Simulation summary

the reaction cyclo[C(C(C)(CH3))CHCHC(CO)CHCH]* → cyclo[C(C(C)(CH2))CHCHC(CO)CHCH]* + H* on Ru(10-11)
functional: rev-vdW-DF2
remark: not checked against measurements
reaction energy (each species adsorbed separately): -0.33 eV